| compound | symmetry | case | method | calculated energy band gap [eV] | measured |
|---|---|---|---|---|---|
| tetragonal AlAu | I4/mcm | (101) face, 10.5 Å thick film | HSE03+SOC | 0.00 | bulk AlAu (phase not stated): band gap = 0 eV (metallic, no gap) |